Calculated properties

compound  case  functional  remark  result
bare W(110) slab  reaction Mo(NtBu)2(NMe2)2 → Mo(NtBu)2(NMe2)* + NMe2* (Mo(NtBu)2(NMe2)2 = bis(tert-butylimido)bis(dimethylamido)molybdenum) at a full inhibitor layer of trimethoxy(propyl)silane (bound by Si(nPr)(OMe)3 → SiC5H13O2* + CH2O* + ½ H2; 2.0 per nm²), 1.48 nm² cell, gas at 10 Pa  transition-state theory on r²SCAN+rVV10  not checked against measurements; the inhibitors move aside, over an unknown barrier; with estimated vibrations  activation energy of the reaction from the adsorbed state, from the local Arrhenius slope at 250 °C 3.33 eV; log10(ν / s⁻¹) of the reaction out of the adsorbed state at 250 °C 9.3; decadic logarithm of the rate coefficient in s⁻¹ for reaction out of the adsorbed state at 250 °C -22.8; log10 of the reaction probability at 250 °C -35.0
amorphous SiO2 with 4.1 OH per nm²  reaction O-H* + MoO2Br2 → O-MoO2Br* + HBr at a full inhibitor layer of (dimethylamino)trimethylsilane (bound by SiMe3(NMe2) + H* → SiC3H9* + C2H7N; 2.8 per nm²), less one molecule per cell,, 1.45 nm² cell, gas at 10 Pa  transition-state theory on optB88-vdW//r²SCAN+rVV10  not checked against measurements; one patch of a glass that a learned potential made; the slab has a lower form; with estimated vibrations  activation energy of the reaction from the adsorbed state, from the local Arrhenius slope at 400 °C 0.72 eV; decadic logarithm of the rate coefficient in s⁻¹ for reaction out of the adsorbed state at 400 °C 7.3; lg(k_rev/s⁻¹), T = 400 °C 8.8; Arrhenius desorption energy E_des of the gaseous product, T = 400 °C 0.31 eV; log10 of the rate coefficient for desorption of the gaseous product in s⁻¹ at 400 °C 12.4; log10 of the reaction probability at 400 °C -5.6